{"formula": "Ru5Al2", "sg": "R-3m, no. 166", "case": "in the unit cell of Fe5Al2", "xc": "r2SCAN", "net magnetic moment μ [μB per atom]": 0.32}
{"formula": "A15 elemental iron", "sg": "Pm-3n, no. 223", "xc": "HSE06", "net magnetic moment μ [μB per atom]": 2.97, "lab value": "Fe (bcc, Im-3m): saturation moment per atom 2.2 μB (0 K)"}
{"formula": "VSnS3Se", "sg": "P3m1, no. 156", "case": "in the unit cell of VPtS3Se", "xc": "SCAN+rVV10", "net magnetic moment μ [μB per atom]": 0.17}
{"formula": "LaCoNiP2", "sg": "I-4m2, no. 119", "xc": "PBEsol+SOC", "net magnetic moment μ [μB per atom]": 0.21}
{"formula": "Y6Co4NiPd", "sg": "I4/mmm, no. 139", "case": "+2.4% uniaxial deformation along [100], cell otherwise fixed", "xc": "PBEsol", "net magnetic moment μ [μB per atom]": 0.18}
{"formula": "rhombohedral vanadium trioxide", "case": "under biaxial strain of +2% in the (11-20) plane", "xc": "mBEEF", "net magnetic moment μ [μB per atom]": 0.80}
{"formula": "CsLiMnTe2", "sg": "I-4m2, no. 119", "case": "under biaxial strain of -1.6% in the (001) plane", "xc": "PBEsol+U", "remark": "not the ground state", "net magnetic moment μ [μB per atom]": 1.00}
{"formula": "L12 Pt3Ni", "xc": "PBEsol", "remark": "doubtful", "net magnetic moment μ [μB per atom]": 0.32}